DFT results

formula & symmetry & case & theory & remark & result \\
\hline
As4 Ge3 & No. 220 & ε$_{biax}$ = +1.6% in the (001) plane & SevenNet-l3i5+D3(BJ) (machine-learned potential) & - & lowest Γ-point phonon frequency excluding acoustic modes (imaginary reported as negative) 19.10 cm^-1 \\
indium gallium aluminum phosphide (InGaAlP$_{3}$) & No. 44 & +3% biaxial strain parallel to (001), zero out-of-plane strain & DFT-PBEsol & - & lowest Γ-point phonon frequency excluding acoustic modes (imaginary reported as negative) 77.19 cm^-1 \\
Ga6 N5 P1 & No. 187 & - & PET-OMat-S+D3(BJ) (machine-learned potential) & - & lowest Γ-point phonon frequency excluding acoustic modes (imaginary reported as negative) -325.4 cm^-1 \\
AgCuN & P63/mmc & - & DFT-PBEsol & - & lowest Γ-point phonon frequency excluding acoustic modes (imaginary reported as negative) 16.43 cm^-1 \\
Cs1 F2 I1 Tl1 & No. 44 & - & PET-MAD-S 1.6 (machine-learned potential) & - & lowest Γ-point phonon frequency excluding acoustic modes (imaginary reported as negative) -28.80 cm^-1 \\
Pt-Cu compound Pt$_{3}$Cu & No. 47 & at 2.5 GPa & MEAM (force field) & - & lowest Γ-point phonon frequency excluding acoustic modes (imaginary reported as negative) 89.76 cm^-1 \\
α-NaS & P-62m & at 1 GPa & DFT-PBE & doubtful & lowest Γ-point phonon frequency excluding acoustic modes (imaginary reported as negative) 67.05 cm^-1 \\
In4PAs2Sb & Amm2 & - & GFN1-xTB (tight binding) & - & lowest Γ-point phonon frequency excluding acoustic modes (imaginary reported as negative) -40.06 cm^-1 \\
beta-erbium dihydride & - & - & DFT-PBEsol & - & lowest Γ-point phonon frequency excluding acoustic modes (imaginary reported as negative) 912.8 cm^-1 \\
calcium hydride & No. 225 & at 1.5 GPa & AM05 & - & lowest Γ-point phonon frequency excluding acoustic modes (imaginary reported as negative) 708.5 cm^-1 \\
Cd2SeTe & P-4m2 & -0.8% biaxial strain in the (001) plane & PBE+SOC & - & lowest Γ-point phonon frequency excluding acoustic modes (imaginary reported as negative) 31.12 cm^-1 \\
Hg2 S1 Te1 & No. 123 & at the lattice parameters of Eu$_{2}$STe & DFT-r2SCAN & - & lowest Γ-point phonon frequency excluding acoustic modes (imaginary reported as negative) -102.1 cm^-1 \\
gold(I) iodide & No. 138 & +4.5% biaxial strain parallel to (001), zero out-of-plane strain & PBE+D3(BJ) & - & lowest Γ-point phonon frequency excluding acoustic modes (imaginary reported as negative) 16.23 cm^-1; average high-frequency dielectric constant 6.110; n$_{avg}$ (long-wavelength limit, mean over directions) 2.472 \\
strontium diazenide & No. 139 & - & DFT-PBE & - & lowest Γ-point phonon frequency excluding acoustic modes (imaginary reported as negative) 223.3 cm^-1 \\
platinum iridium nickel silicide (PtIrNi$_{2}$Si$_{2}$) & No. 156 & - & PET-OMat-S (machine-learned potential) & - & lowest Γ-point phonon frequency excluding acoustic modes (imaginary reported as negative) 97.71 cm^-1 \\
half-Heusler HfNiSi & - & -2.25% biaxial strain parallel to (001), zero out-of-plane strain & PW91 & - & lowest Γ-point phonon frequency excluding acoustic modes (imaginary reported as negative) 256.5 cm^-1 \\
Pt-Fe compound PtFe$_{3}$ & No. 123 & - & DFT-PBEsol & - & lowest Γ-point phonon frequency excluding acoustic modes (imaginary reported as negative) 139.6 cm^-1 \\
cadmium mercury telluride (CdHg$_{3}$Te$_{4}$) & No. 115 & shear strain of +4.5% between the [100] and [001] directions & WC & - & lowest Γ-point phonon frequency excluding acoustic modes (imaginary reported as negative) 22.54 cm^-1 \\
C1 N1 Nb1 Zr1 & No. 123 & ε = -1.5% along [001], all other strain components zero & DFT-r2SCAN & - & lowest Γ-point phonon frequency excluding acoustic modes (imaginary reported as negative) 200.7 cm^-1 \\
Fe-Ga compound Fe$_{3}$Ga & No. 225 & at the lattice parameters of Fe$_{3}$Si & PET-OMat-S (machine-learned potential) & - & lowest Γ-point phonon frequency excluding acoustic modes (imaginary reported as negative) 227.9 cm^-1 \\
Hf2 S2 Se4 Zr1 & - & 2D sheet, +0.75% in-plane uniaxial strain perpendicular to the shortest lattice vector & CHGNet 0.3.0 (machine-learned potential) & - & lowest Γ-point phonon frequency excluding acoustic modes (imaginary reported as negative) 47.24 cm^-1 \\
NaBiHf2O6 & P4mm & - & DFT-PBE & - & lowest Γ-point phonon frequency excluding acoustic modes (imaginary reported as negative) -59.13 cm^-1; average high-frequency dielectric constant 4.785; n$_{avg}$ (long-wavelength limit, mean over directions) 2.188; birefringence (n$_{e}$ − n$_{o}$) -0.034 \\
Mo-Ni-Co compound Mo$_{2}$NiCo & No. 156 & - & MACE-MPA-0 (machine-learned potential) & - & lowest Γ-point phonon frequency excluding acoustic modes (imaginary reported as negative) 32.19 cm^-1 \\
BaSi2 & P4132 & on the lattice of SrSi2 & DFT-r2SCAN & - & lowest Γ-point phonon frequency excluding acoustic modes (imaginary reported as negative) 67.26 cm^-1 \\